HSE06 ΔSCF predicts that a Si atom (bonded to 4 O at 1.58 to 1.78 Å; 2.8 Å from the defect's centre; 5.4 Å into the amorphous SiO2 from the interface) at an O vacancy (charge +2; 5.7 Å into the amorphous SiO2 from the interface) in a stack of a-SiO2/a-InGaZnO4 stack (model 2) (remark: atoms' shifts narrowly missed their lab check; one small model of the interface; atoms move off their sites; the frozen core made Si's shifts 12% too large in test molecules) has a Si 2p chemical shift relative to the same atom in the absence of the defect of 2.26 eV.
PBEsol ΔSCF on HSE06 geometries predicts that a Si atom (bonded to 3 O at 1.66 to 1.70 Å and 1 Zr at 2.88 Å; 1.4 Å from the defect's centre; 0.9 Å into the amorphous SiO2 from the interface) at an O vacancy (charge 0; 0.3 Å into the amorphous Hf0.5Zr0.5O2 from the interface) in a stack of amorphous Hf0.5Zr0.5O2 on amorphous SiO2 (remark: atoms' shifts narrowly missed their lab check; one small model of the interface; the frozen core made Si's shifts 12% too large in test molecules) has a Si 2p chemical shift relative to the same atom in the absence of the defect of -1.27 eV, an initial-state term of ΔEB(Si 2p) relative to the same atom in the defect-free model of -0.76 eV and a final-state contribution to the Si 2p core-level shift relative to the same atom without the defect of -0.51 eV.
HSE06 ΔSCF on r2SCAN geometries gives silicon-site magnesium complexed with carbon-site chlorine in 4H-carborundum (4H polytype, charge -1, on the C site with 4 Si at 1.88 to 1.90 Å and the Si site with 4 C at 1.88 to 1.89 Å, atom: Si with 3 C at 1.85 Å and 3 Si at 2.46 to 2.48 Å, 2.6 Å from the defect) (remark: such values missed their lab check; the frozen core may make Si's shifts 10 to 20% too large) a Si 2p binding energy shift with respect to the corresponding site in the pristine bulk of -1.49 eV and a Si 2p core-level binding energy shift relative to the average over Si sites in the perfect crystal of -1.51 eV.
HSE06 ΔSCF predicts that a Si atom (bonded to 3 Si at 2.37 Å; 2.2 Å from the defect's centre; 3.3 Å into the Si from the interface) at a Si vacancy (charge -2; 2.1 Å into the Si from the interface) in a stack of compressively strained SiO2/Si(001) (1.5% biaxial) (remark: atoms' shifts narrowly missed their lab check; one small model of the interface; the frozen core made Si's shifts 12% too large in test molecules) has a silicon 2p core-electron binding energy relative to its average inside the Si with the defect absent of -1.34 eV.
r2SCAN ΔSCF on HSE06 geometries predicts that a Si atom (bonded to 1 Cl at 2.08 Å, 2 Ge at 2.34 Å and 1 Si at 2.46 Å; bonded to the added Cl; 0.8 Å into the Si0.75Ge0.25 from the Si0.75Ge0.25/SiO2 interface at the channel's lower face) at a Si dangling bond (backed by two Ge and one Si) with added Cl (charge 0; 0.1 Å into the Si0.75Ge0.25 from the Si0.75Ge0.25/SiO2 interface at the channel's lower face) in a stack of HfO2/SiO2 on Si0.75Ge0.25(001) strained to Si (remark: atoms' shifts narrowly missed their lab check; one small model of the interface; the alloy is an ordered stand-in; the frozen core made Si's shifts 12% too large in test molecules) has a Si 2p binding energy shift referenced to the average in the interior of defect-free Si0.75Ge0.25 of 0.76 eV.